Crystal & Symmetry & Case & Functional & Remark & Result \\
\hline
tetragonal BaFe2As2 & I4/mmm & -1.2% biaxial strain in the (001) plane & MACE-MPA-0 (machine-learned potential) & - & elastic strain energy 1.424 meV atom⁻¹; mean in-plane stress (negative in compression) -1.001 GPa \\
SnGeSSe & - & 2D sheet, under an in-plane biaxial strain of +1% & PET-OMAD-S (machine-learned potential) & - & elastic strain energy 1.424 meV atom⁻¹; mean in-plane 2D stress (positive = tensile) 0.519 N/m \\
BaPt$_2$S$_3$ & P4$_1$2$_1$2, #92 & +1.6% (001) biaxial strain, out-of-plane dimension fixed & PET-OMAD-S (machine-learned potential) & - & elastic strain energy 4.832 meV atom⁻¹; mean in-plane stress (negative in compression) 2.003 GPa \\
K3TaNb2O9 & Amm2 & +1.5% biaxial strain in the (100) plane & MACE-MPA-0 (machine-learned potential) & - & elastic strain energy 2.764 meV atom⁻¹; mean in-plane stress (negative in compression) 2.017 GPa \\
SiO$_2$ & P6$_2$22, #180 & +3% (0001) biaxial strain, out-of-plane dimension fixed & PET-MAD-S 1.6 (machine-learned potential) & - & elastic strain energy 21.23 meV atom⁻¹; mean in-plane stress (negative in compression) 8.022 GPa \\
Co$_2$Ni$_2$Cu & R3m, #160 & -0.75% (0001) biaxial strain & PET-OMat-S (machine-learned potential) & - & elastic strain energy 1.606 meV atom⁻¹; mean in-plane stress (negative in compression) -3.184 GPa \\
2H-WSe$_2$ & - & +2.4% (0001) biaxial strain, out-of-plane dimension fixed & DFT-LDA & - & elastic strain energy 16.67 meV atom⁻¹; mean in-plane stress (negative in compression) 5.465 GPa \\
Ti$_2$TaNbRu$_4$ & P4/mmm, #123 & -1% (001) biaxial strain & PET-OMat-S (machine-learned potential) & - & elastic strain energy 2.365 meV atom⁻¹; mean in-plane stress (negative in compression) -2.479 GPa \\
Au$_3$In$_2$ & P$\bar{3}$m1, #164 & +2% (0001) biaxial strain, out-of-plane dimension fixed & DFT (PBE) & doubtful & elastic strain energy 9.154 meV atom⁻¹ \\
In2PAs & P-4m2 & +2.25% biaxial strain in the (001) plane & DFT-LDA & - & elastic strain energy 6.393 meV atom⁻¹; mean in-plane stress (negative in compression) 1.740 GPa \\
GeSi$_2$O$_6$ & C222, #21 & -0.5% axial strain in the [100] direction & DFT (PBEsol) & - & elastic strain energy 0.120 meV atom⁻¹; longitudinal stress in uniaxial tension (+) or compression (−) -0.584 GPa \\
ScTiCu$_2$ & P4/mmm, #123 & -3.6% (001) biaxial strain, out-of-plane dimension fixed & MACE-MPA-0 (machine-learned potential) & - & elastic strain energy 29.04 meV atom⁻¹; mean in-plane stress (negative in compression) -8.634 GPa \\
BN & Fmm2, #42 & +4.5% (010) biaxial strain, out-of-plane dimension fixed & DFT-LDA & - & elastic strain energy 110.5 meV atom⁻¹; mean in-plane stress (negative in compression) 41.24 GPa \\
wurtzite BeO & - & +2% axial strain in the [11$\bar{2}$0] direction & MACE-MPA-0 (machine-learned potential) & - & elastic strain energy 2.800 meV atom⁻¹; longitudinal stress in uniaxial tension (+) or compression (−) 6.234 GPa \\
YScGa4N6 & Cm & +2.4% biaxial strain in the (001) plane & MACE-MPA-0 (machine-learned potential) & - & elastic strain energy 10.61 meV atom⁻¹; mean in-plane stress (negative in compression) 5.257 GPa \\
Sb$_2$Se$_2$Te & R$\bar{3}$m, #166 & +2% (0001) biaxial strain, out-of-plane dimension fixed & DFT-LDA & - & elastic strain energy 8.177 meV atom⁻¹; mean in-plane stress (negative in compression) 2.284 GPa \\